{"formula": "YScO3", "sg": "R-3", "case": "holes", "xc": "HSE06 + SOC", "thermoelectric power at 900 K and a carrier density of 1e+18 cm⁻³ [uV/K]": 901, "thermoelectric power at 900 K and a carrier density of 1e+19 cm⁻³ [uV/K]": 703, "thermoelectric power at 900 K and a carrier density of 1e+20 cm⁻³ [uV/K]": 505, "thermoelectric power at 900 K and a carrier density of 1e+21 cm⁻³ [uV/K]": 306}
{"formula": "CoSi3P3", "sg": "P21", "xc": "r2SCAN meta-GGA", "remark": "signs depend on the cell's orientation", "clamped-ion electro-optic coefficient r22 [pm/V]": -0.83, "clamped-ion electro-optic coefficient r41 [pm/V]": -0.34, "clamped-ion electro-optic coefficient r63 [pm/V]": -0.35, "clamped-ion electro-optic coefficient r52 [pm/V]": -0.33, "clamped-ion electro-optic coefficient r12 [pm/V]": 0.04, "clamped-ion electro-optic coefficient r43 [pm/V]": 0.05}
{"formula": "ScIn(PO4)2", "sg": "I-4m2", "xc": "r2SCAN meta-GGA", "powder d_eff [pm/V]": 1.19, "largest second-harmonic generation d coefficient for all-parallel polarisations [pm/V]": 1.63, "nonlinear optical Miller delta δ_M [pm/V]": 0.086}
{"formula": "monoclinic AgRu(SO₄)₂", "sg": "C2/m", "xc": "r2SCAN and HSE06", "high-frequency dielectric constant": 3.30, "ε_ionic": 4.62, "real part of the refractive index": 1.82, "birefringence": 0.133, "below-gap reflectance": 0.084, "electronic polarizability volume [Å³ per formula unit]": 15.8}
{"formula": "InAlP2", "sg": "P-4m2", "case": "electrons", "xc": "r2SCAN + SOC", "thermoelectric power at 600 K and a carrier density of 1e+18 cm⁻³ [uV/K]": -590, "thermoelectric power at 600 K and a carrier density of 1e+19 cm⁻³ [uV/K]": -394, "thermoelectric power at 600 K and a carrier density of 1e+20 cm⁻³ [uV/K]": -215, "thermoelectric power at 600 K and a carrier density of 1e+21 cm⁻³ [uV/K]": -82}
{"formula": "ZnSnAsP", "sg": "Cc", "xc": "r2SCAN meta-GGA", "conduction-band Fröhlich electron–phonon coupling constant": 0.065, "E_b (electron polaron) [meV]": 2.3, "electron polaron mass [m_0]": 0.062, "hole–LO-phonon Fröhlich coupling α_h": 0.158, "polaronic binding energy of a hole [meV]": 5.6, "⟨ħω_LO⟩ [meV]": 36}
{"formula": "orthorhombic LaInTe₂", "sg": "Amm2", "xc": "r2SCAN+rVV10 and r2SCAN", "C44 [GPa]": 26.7, "C55 [GPa]": 27.2, "C66 [GPa]": 54.5}
{"formula": "Er2Si2O7", "sg": "C2/m", "xc": "r2SCAN meta-GGA", "ΔH_f [eV atom⁻¹]": -3.5}